## zirconium titanate (ZrTiO4) (I4_1md), at 6 GPa
GGA-PBEsol results
lowest optical phonon at the zone centre (negative if imaginary): 58.37 cm⁻¹
mean electronic relative permittivity: 6.395
long-wavelength refractive index (mean over directions): 2.529
birefringence (extraordinary less ordinary index): 0.155
lab value: ZrTiO4 (Pbcn): refractive index 2.2 (film, at 500 nm)

## bismuth germanate (Bi4Ge3O12) (I4/mmm)
MACE-MPA-0+D3(BJ) (machine-learned potential) results
lowest optical phonon at the zone centre (negative if imaginary): -106.2 cm⁻¹

## NaUS4 (R-3m)
SevenNet-l3i5 (machine-learned potential) results
lowest optical phonon at the zone centre (negative if imaginary): 60.47 cm⁻¹

## carbonyl sulfide (COS) (R3m), at 2 GPa
DFT-LDA results
lowest optical phonon at the zone centre (negative if imaginary): 151.2 cm⁻¹

## Pd2SrSi2 (P4/nmm)
HSE06 hybrid DFT results
lowest optical phonon at the zone centre (negative if imaginary): 78.26 cm⁻¹

## PtLi2Sr (Cmcm)
PET-OMat-S (machine-learned potential) results
lowest optical phonon at the zone centre (negative if imaginary): 41.46 cm⁻¹

## GeSiC3 (Imm2)
PET-OMat-S (machine-learned potential) results
lowest optical phonon at the zone centre (negative if imaginary): 107.3 cm⁻¹

## CdCaBaSb2 (Cmc2_1)
PET-OMAD-S (machine-learned potential) results
lowest optical phonon at the zone centre (negative if imaginary): 47.85 cm⁻¹

## SnSrSb2O8 (C2/m)
SevenNet-l3i5 (machine-learned potential) results
lowest optical phonon at the zone centre (negative if imaginary): -34.55 cm⁻¹

## Hg2Cd3S3Se2 (R3m)
PET-OMat-S (machine-learned potential) results
lowest optical phonon at the zone centre (negative if imaginary): 22.07 cm⁻¹

## TiPo (P6_3/mmc)
GGA-PBEsol results
lowest optical phonon at the zone centre (negative if imaginary): 75.83 cm⁻¹

## Al6Cu5 (Immm)
PET-OMat-S (machine-learned potential) results
lowest optical phonon at the zone centre (negative if imaginary): 59.67 cm⁻¹